First-principles data

| crystal | symmetry | case | expt. | method | remark | result |
|---|---|---|---|---|---|---|
| O4 Sr1 Te1 | R-3m | - | - | DFT (r2SCAN) | - | harmonic mean of the directional hole effective masses 4.057 mₑ |
| As2 Ga1 In2 N1 | Imm2 | - | - | PET-OMAD-S (machine-learned potential) | - | bulk modulus B<sub>0</sub> 73 GPa |
| orthorhombic LaGaO<sub>3</sub> | Pnma | sheared by +2.4% between the [100] and [010] axes | unstrained LaGaO3 (orthorhombic perovskite, Pnma): band gap 4.4 eV | DD-PBE0 | - | theoretical lowest direct bandgap 5.957 eV |
| Bi2 Cl1 H2 I3 | P3m1 | - | - | rVV10 | without LO-TO splitting | maximum zone-center phonon frequency (no LO-TO splitting) 739 1/cm |